DFT results

1. Rh₂Ni (space group C2/m, no. 12): SevenNet-0 (machine-learned potential) shear modulus (VRH average) 74.63 GPa, E_Hill 204.5 GPa, Poisson's ratio (Voigt–Reuss–Hill average) 0.370, longitudinal sound speed in the polycrystalline material 5.734 km s⁻¹, transverse elastic wave velocity in the polycrystal 2.604 km s⁻¹, θD from elastic constants 368.9 K
2. Cu₄In₃Sn₃Sb₂ (space group R3m, no. 160): MACE-MPA-0 (machine-learned potential) shear modulus (VRH average) 11.28 GPa, E_Hill 31.78 GPa, elastic stiffness c11 71.83 GPa, elastic stiffness c12 47.65 GPa, elastic stiffness c13 52.73 GPa, elastic stiffness c33 70.47 GPa